{"formula": "monoclinic GaSc3B2N6", "sg": "Cm", "xc": "PBE", "remark": "doubtful", "electron effective mass m* [m_0]": 0.85}
{"formula": "B2 ScCu(110) surface", "sg": "Pm-3m", "case": "9.2-Å-thick slab", "xc": "PBE", "average nearest-neighbor distance [Å]": 2.681, "vertical distance between the film's topmost and bottommost nuclei [Å]": 7.007, "minimum distance between any two atoms [Å]": 2.670}
{"formula": "orthorhombic IrNiGe2", "sg": "Pmn2_1", "xc": "PET-OMat-S (machine-learned potential)", "B_0 [GPa]": 145}
{"formula": "tetragonal HfZrO4 (HZO)", "sg": "P-4m2", "case": "neutral hafnium vacancy defect, +2.4% biaxial strain in the (001) plane, 48-atom supercell", "xc": "optB86b-vdW", "total spin moment m_s of the cell [μ_B]": 4.001, "maximum local spin moment [μ_B]": 0.493}